| Formula | Space group | Method | Result |
|---|---|---|---|
| Mg6Ir2Au | P-3m1 | r2SCAN meta-GGA | mean Mg Bader volume 6.1 Å^3; mean Ir Bader volume 43.3 Å^3; mean Au Bader volume 28.9 Å^3 |
| Ni5In3 | Cmmm | r2SCAN meta-GGA | mean Ni Bader volume 13.0 Å^3; mean In Bader volume 15.4 Å^3 |
| Na3PaSe4 | Cmmm | r2SCAN+rVV10 | mean Na Bader volume 9.5 Å^3; mean Pa Bader volume 20.1 Å^3; mean Se Bader volume 38.7 Å^3 |
| CaPd2Bi3 | Pmc21 | r2SCAN+rVV10 | mean Ca Bader volume 14.1 Å^3; mean Pd Bader volume 23.1 Å^3; mean Bi Bader volume 28.2 Å^3 |
| NiIrAs6 | C2/m | r2SCAN meta-GGA | mean Ni Bader volume 12.1 Å^3; mean Ir Bader volume 19.4 Å^3; mean As Bader volume 19.6 Å^3 |
| La6AuZn2 | Fmmm | r2SCAN meta-GGA | mean La Bader volume 30.8 Å^3; mean Au Bader volume 34.2 Å^3; mean Zn Bader volume 29.1 Å^3 |
| In2Sn2Te5 | C2/m | r2SCAN+rVV10 | mean In Bader volume 25.4 Å^3; mean Sn Bader volume 25.8 Å^3; mean Te Bader volume 44.2 Å^3 |
| La6As5 | C2/m | r2SCAN+rVV10 | mean La Bader volume 26.8 Å^3; mean As Bader volume 36.1 Å^3 |
| Na2Cu2PuTe4 | C2/m | r2SCAN+rVV10 | mean Na Bader volume 10.5 Å^3; mean Cu Bader volume 15.4 Å^3; mean Pu Bader volume 21.5 Å^3; mean Te Bader volume 41.9 Å^3 |
| Rb3Sr2NpS6 | C2/m | r2SCAN+rVV10 | mean Rb Bader volume 28.4 Å^3; mean Sr Bader volume 19.1 Å^3; mean Np Bader volume 18.4 Å^3; mean S Bader volume 35.0 Å^3 |
| Sc4TiRh5 | P4/mmm | r2SCAN meta-GGA | mean Sc Bader volume 10.1 Å^3; mean Ti Bader volume 9.7 Å^3; mean Rh Bader volume 22.4 Å^3 |
| La3Ir2Pt2Ge4 | Immm | r2SCAN meta-GGA | mean La Bader volume 21.0 Å^3; mean Ir Bader volume 21.1 Å^3; mean Pt Bader volume 26.1 Å^3; mean Ge Bader volume 18.0 Å^3 |
| CdThF6 | Fm-3m | r2SCAN meta-GGA | mean Cd Bader volume 14.6 Å^3; mean Th Bader volume 18.8 Å^3; mean F Bader volume 18.0 Å^3 |
| Ni4AlGe3 | Cm | r2SCAN meta-GGA | mean Ni Bader volume 13.1 Å^3; mean Al Bader volume 6.7 Å^3; mean Ge Bader volume 15.4 Å^3 |
| Ca8N5 | F-43m | r2SCAN meta-GGA | mean Ca Bader volume 16.0 Å^3; mean N Bader volume 24.7 Å^3 |
| RhPt12Sn3 | P4/mmm | r2SCAN meta-GGA | mean Rh Bader volume 13.7 Å^3; mean Pt Bader volume 16.8 Å^3; mean Sn Bader volume 13.5 Å^3 |
| Y6Sb2AsSe3 | C2/m | r2SCAN+rVV10 | mean Y Bader volume 16.3 Å^3; mean Sb Bader volume 39.3 Å^3; mean As Bader volume 34.0 Å^3; mean Se Bader volume 33.0 Å^3 |
| Tl2IrF6 | P-3m1 | r2SCAN meta-GGA | mean Tl Bader volume 26.6 Å^3; mean Ir Bader volume 12.0 Å^3; mean F Bader volume 13.7 Å^3 |
| Sr3Ir4Si4 | I-43m | r2SCAN meta-GGA | mean Sr Bader volume 17.8 Å^3; mean Ir Bader volume 25.6 Å^3; mean Si Bader volume 15.1 Å^3 |
| TlPbTiBr6 | P1 | r2SCAN+U+rVV10 | mean Tl Bader volume 30.9 Å^3; mean Pb Bader volume 27.4 Å^3; mean Ti Bader volume 10.5 Å^3; mean Br Bader volume 34.3 Å^3 |
| Ni3Ru2Ir4 | C2/m | r2SCAN meta-GGA | mean Ni Bader volume 9.8 Å^3; mean Ru Bader volume 13.1 Å^3; mean Ir Bader volume 15.1 Å^3 |
| Nb2RuPt6 | C2/m | r2SCAN meta-GGA | mean Nb Bader volume 11.7 Å^3; mean Ru Bader volume 14.2 Å^3; mean Pt Bader volume 16.9 Å^3 |
| BaMg4Sn8 | I4/mmm | r2SCAN meta-GGA | mean Ba Bader volume 29.1 Å^3; mean Mg Bader volume 8.3 Å^3; mean Sn Bader volume 35.6 Å^3 |
| Li8Rh4O11 | P1 | r2SCAN meta-GGA | mean Li Bader volume 2.9 Å^3; mean Rh Bader volume 12.5 Å^3; mean O Bader volume 12.5 Å^3 |